BaRh2Sb (R-3m), Pb substituting for Sb, 1 in 8 / r2SCAN+rVV10 / near-Fermi-level density of states (DOS, window half-width ≈ 0.4 eV): 0.444 states/eV per atom
Y5HfP6 (C2/m) / HSE06 / near-Fermi-level density of states (DOS, window half-width ≈ 0.4 eV): 0.140 states/eV per atom
CaScPt2Ga2 (P-3m1), neutral Sc_{Pt}, 36-atom cell / r2SCAN+SOC / near-Fermi-level density of states (DOS, window half-width ≈ 0.4 eV): 0.541 states/eV per atom
Mo4Al4B15C (Cm) / HSE06 / near-Fermi-level density of states (DOS, window half-width ≈ 0.4 eV): 0.225 states/eV per atom
L12 TaRh3 (Pm-3m), vanadium substituting for Ta, 1 in 8 / HSE06 / near-Fermi-level density of states (DOS, window half-width ≈ 0.4 eV): 0.375 states/eV per atom
Ag2CuSnSe4 (I-4), Au_{Cu}, 1 in 4 / r2SCAN+rVV10 / near-Fermi-level density of states (DOS, window half-width ≈ 0.4 eV): 0.533 states/eV per atom
Nb3Au2 (I4/mmm), W substituting for Nb (next to 2 Au and 12 Nb), 3.7% W / r2SCAN / near-Fermi-level density of states (DOS, window half-width ≈ 0.4 eV): 0.607 states/eV per atom
Ni7Cu5 (Pmm2), Pt substituting for Ni (site 3 of 5), 1 in 21 / PBEsol / near-Fermi-level density of states (DOS, window half-width ≈ 0.4 eV): 1.227 states/eV per atom / near-EF spin polarization: -33.52 % / net μ_spin per cell: 7.068 μ_B / largest on-site spin moment: 0.445 μ_B
BaPd4Bi2 (P42/mnm), neutral Pd-on-Ba antisite, 28-atom cell / v2-sregTM / near-Fermi-level density of states (DOS, window half-width ≈ 0.4 eV): 0.580 states/eV per atom
Ta4Mo3 (R3m), Nb substituting for Mo (next to 1 Mo and 7 Ta), 1 in 12 / r2SCAN+SOC / near-Fermi-level density of states (DOS, window half-width ≈ 0.4 eV): 0.866 states/eV per atom
Ta8W (I4/mmm), neutral V_{Ta} (14-fold site), 27-atom cell / optPBE-vdW / near-Fermi-level density of states (DOS, window half-width ≈ 0.4 eV): 1.220 states/eV per atom
CrPdAu2 (P4/mmm) / r2SCAN / near-Fermi-level density of states (DOS, window half-width ≈ 0.4 eV): 0.596 states/eV per atom / near-EF spin polarization: 73.64 % / arithmetic mean of the Voigt and Reuss shear moduli: 42.62 GPa / Young's modulus E in the Hill approximation: 116.7 GPa / C11: 186.5 GPa / C12: 120.6 GPa
L21 NbRu2Al, Ag_{Al}, 25% Ag / WC / near-Fermi-level density of states (DOS, window half-width ≈ 0.4 eV): 0.556 states/eV per atom
Y3AlN (Pm-3m) / HSE06 / near-Fermi-level density of states (DOS, window half-width ≈ 0.4 eV): 0.339 states/eV per atom
AuSn2Sb (R3m), neutral V_{Au}, 28-atom cell / PBEsol / near-Fermi-level density of states (DOS, window half-width ≈ 0.4 eV): 0.506 states/eV per atom
TaV5Cr2 (I4/mmm) / HSE06 / near-Fermi-level density of states (DOS, window half-width ≈ 0.4 eV): 0.860 states/eV per atom / max. Γ phonon freq. (computed cell): 336.9 1/cm / V3Cr–Ta3Cr mixing energy (P4/mmm endmembers as reference): 27.49 meV per atom
Y3PtAu2In3 (P31m), neutral H_{i}, 27-atom cell / LDA / near-Fermi-level density of states (DOS, window half-width ≈ 0.4 eV): 0.473 states/eV per atom
2H-NbSe2, Ge_{Se}, 1 in 16 / LDA (remark: doubtful: the cells may differ in a second way, such as a distortion that only some of them made, so their differences needn't come from the stated change) / near-Fermi-level density of states (DOS, window half-width ≈ 0.4 eV): 0.628 states/eV per atom
Ta5Ni4P4 (P-1) / HSE06 / near-Fermi-level density of states (DOS, window half-width ≈ 0.4 eV): 0.258 states/eV per atom
Sc2MnPd9 (P4/mmm), Hf_{Sc}, 1 in 4 / WC / near-Fermi-level density of states (DOS, window half-width ≈ 0.4 eV): 0.725 states/eV per atom / near-EF spin polarization: 4.73 % / net μ_spin per cell: 8.638 μ_B / largest on-site spin moment: 3.952 μ_B
Rh2CuAl8 (C2/m) / AM05 / near-Fermi-level density of states (DOS, window half-width ≈ 0.4 eV): 0.297 states/eV per atom
Cu7BiO12 (Im-3), neutral Bi-on-Cu antisite (4-fold site), 40-atom cell / r2SCAN / near-Fermi-level density of states (DOS, window half-width ≈ 0.4 eV): 0.349 states/eV per atom
Ru2Co3Cu5 (P-6m2), Ag_{Cu} (site 1 of 3), 20% Ag / PBEsol / near-Fermi-level density of states (DOS, window half-width ≈ 0.4 eV): 0.818 states/eV per atom / near-EF spin polarization: -11.91 % / net μ_spin per cell: 3.464 μ_B / largest on-site spin moment: 1.361 μ_B
Zr6N2O (Pnnm), neutral V_{O}, 36-atom cell / HISS / near-Fermi-level density of states (DOS, window half-width ≈ 0.4 eV): 0.421 states/eV per atom
Hf3Te2 (I4/mmm), Sc_{Hf} (10-fold site), 1 in 15 / HSEsol / near-Fermi-level density of states (DOS, window half-width ≈ 0.4 eV): 0.421 states/eV per atom
Hf4ZnN2S (P-6m2) / r2SCAN+D3(BJ)-ATM / near-Fermi-level density of states (DOS, window half-width ≈ 0.4 eV): 0.284 states/eV per atom
Au5In (R32), Sn_{In}, 1 in 4 / TM (remark: doubtful) / near-Fermi-level density of states (DOS, window half-width ≈ 0.4 eV): 0.336 states/eV per atom
In3S4 (I4_1/amd), Ga_{In} (6-fold site), 1 in 12 / r2SCAN / near-Fermi-level density of states (DOS, window half-width ≈ 0.4 eV): 0.305 states/eV per atom
Sc3Te4 (Pbam), neutral V_{Sc} (site 2 of 2), 28-atom cell / r2SCAN / near-Fermi-level density of states (DOS, window half-width ≈ 0.4 eV): 0.159 states/eV per atom
TaNbN2 (P-62m) / PBEsol / near-Fermi-level density of states (DOS, window half-width ≈ 0.4 eV): 0.116 states/eV per atom
Pt2Cu3 (P4_2/m) / HISS / near-Fermi-level density of states (DOS, window half-width ≈ 0.4 eV): 0.315 states/eV per atom
6R-TaSe2 (R3m), I substituting for Se (site 3 of 4), 1 in 16 / r2SCAN / near-Fermi-level density of states (DOS, window half-width ≈ 0.4 eV): 0.433 states/eV per atom